A B(Ga)-Nᵢ pair in alpha-gallium nitride (charge -1, atom: B with 4 N at 1.44 to 1.70 Å, part of the defect) was studied in r²SCAN ΔSCF (remark: such values missed their lab check, which had only other elements), where its B 1s core-level binding energy shift relative to substitutional B on the Ga site in charge state 0 equals -1.49 eV, its initial-state B 1s binding-energy shift with respect to the B_Ga defect with charge 0 equals -1.60 eV and its final-state contribution to the B 1s core-level shift relative to B on the Ga site in charge state 0 equals 0.11 eV.